First-principles data

single Cl2 molecule on suspended graphene with one H-terminated nanopore (ten atoms of two adjacent rings missing, one H on each of 8 rim atoms) by RPBE-D3(0) on r²SCAN+rVV10 geometries (remark: r2SCAN+rVV10 missed its lab check on the few such cases measured; Cl comes free of the sheet; one such state, which may not be the lowest) => energy relative to the free gas (dissociated) -1.09 eV